{"formula": "amorphous InGaZnO4", "case": "O atom (bonded to 1 In, 1 Ga and 2 Zn; 3.99 Å from the defect) at interstitial H (charge -1; as a hydroxyl; nearest metals Ga at 2.5 Å, Ga at 2.5 Å, Ga at 2.8 Å, Ga at 2.9 Å and In at 3.0 Å)", "xc": "HSE06 on r²SCAN geometries", "remark": "such values missed their lab check; a learned potential made the glass; metals trap two of the electrons, and in HSE06 such forms are almost never as stable as charge +1; includes a lasting rearrangement of the glass", "quadrupole coupling C_Q of ¹⁷O [MHz]": -2.35}